thallium copper gold iodide Tl2CuAuI6 [#139]
functional: HSE06
atomic volume: 39.2 Å3/atom

Ba2IrO4 [I4/mmm]
functional: LDA
atomic volume: 14.6 Å3/atom

Sn4SeS3 [#2]
functional: HSE06
remark: doubtful: it includes the strain energy of another functional's geometry
E − E(Cm order, 50% unlike pairs): -0.887 meV atom⁻¹

potassium praseodymium sulfide KPrS2 [#166]
functional: r2SCAN
spin polarisation of the electronic states near the Fermi level: 100 %
highest spin moment of any atom: 1.897 Bohr magnetons

intermetallic Sc4RhCo2Hg [#166], +2.4% isotropic strain within the (0001) plane
functional: r2SCAN
remark: doubtful
atomic volume: 18.2 Å3/atom

lanthanum ruthenium boride LaRu12B6 [#166]
functional: r2SCAN
min. optical phonon freq. at Γ (imag. as negative): 90.63 cm^-1

CaSrNaKBr6 [#146]
functional: HSE06
computed bandgap: 5.70 eV

calcium lanthanum nitride CaLaN [#129]
functional: SevenNet-0 (machine-learned potential)
remark: doubtful: it relaxed to a cell whose proportions differ from the given one's by over 8%; without LO-TO splitting
highest optical phonon frequency at Γ: 355 cm^-1

intermetallic Pd3Al [#139]
functional: PBEsol
heat of formation: -0.62 eV atom⁻¹

ilmenite-type LiNbO3 [R-3]
functional: r2SCAN
remark: doubtful
conduction-band effective mass: 2.56 m0

CoNi4Si10 [C2/m], -1% uniaxial strain along [001]
functional: r2SCAN
longest Ni–neighbour distance in the first coordination sphere: 2.340 angstrom
average transverse strain: 0.205 %

nickel antimonide Ni3Sb [#139]
functional: OFR2
density of states N(E) averaged over approximately EF ± 0.2 eV: 0.751 states/eV per atom
mean Fermi velocity ⟨vF⟩: 3.910 10⁵ m/s

silver silicide Ag6Si [#166]
functional: HSE06
heat of formation: 0.13 eV atom⁻¹

MgZnO2 [P3m1], -1.5% uniaxial strain along [11-20]
functional: HSE06
computed bandgap: 3.49 eV
experimental value: Mg0.5Zn0.5O (alloy): band gap = 4.5 eV (film, metastable solid solution)

silver aluminum gallium sulfide Ag4AlGa3S8 [#5]
functional: N12-SX
computed Eg^dir: 2.512 eV

intermetallic Mg5Ag6Al [#71]
functional: MS0
remark: doubtful: it includes the strain energy of another functional's geometry
heat of formation: -0.32 eV atom⁻¹